Computed values

Crystal & Space group & Case & Method & Result \\
\hline
GeSiS3 & P21/c & at 600 K & r2SCAN+rVV10 & phonon thermal conductivity along the a axis 0.64 W m-1 K-1; κ_lat (b axis) 0.63 W m-1 K-1; κ_L,c 1.8 W m-1 K-1 \\
C40 TaSi2 & P6222 & - & r2SCAN & axial strain ε_a (%) at a volume strain of 1% 0.37; percent expansion of the c axis for 1% volume expansion 0.26 \\
antifluorite Rh2As & - & - & r2SCAN & frequency of the most intense Raman mode 220 cm⁻¹ \\
SrTeSe2 & Pm & - & r2SCAN+rVV10 and r2SCAN & maximum longitudinal piezoelectric modulus e 1.12 C/m2; piezoelectric coefficient d_33 maximized over crystal orientation 28.3 pC/N; largest shear piezoelectric strain coefficient 72.2 pC/N; hydrostatic charge coefficient d_h (absolute value) 19.8 pC/N; maximum g_33 over all directions 115 mV m/N; maximum thickness-mode electromechanical coupling coefficient k_t² 5.9 % \\